Simulation summary

Q: What does DFT-r2SCAN give for Mn8Os2SiGe (space group C2/m)?
A: The density of electronic states g(E) within roughly 0.4 eV on either side of the Fermi level is 0.671 states/eV per atom, the spin polarization near the Fermi level is -0.84 % and the highest spin moment of any atom is 3.432 μB.

Task: estimate the mBEEF result for Sc substituting for Ti in TiPt7 (space group C2/m) (1 in 4).
Answer: density of electronic states g(E) within roughly 0.4 eV on either side of the Fermi level 0.802 states/eV per atom

Task: estimate the DFT-HSE06 result for a neutral As-on-Ga antisite (next to 2 N) in Ga3B5N4As4 (space group Cm) (32 atoms/cell).
Answer: density of electronic states g(E) within roughly 0.4 eV on either side of the Fermi level 0.068 states/eV per atom

Q: What does DFT-r2SCAN give for a neutral missing Pd atom (next to 6 In and 3 La) in LaPdIn (space group P31m) (27 atoms/cell)?
A: The density of electronic states g(E) within roughly 0.4 eV on either side of the Fermi level is 0.649 states/eV per atom.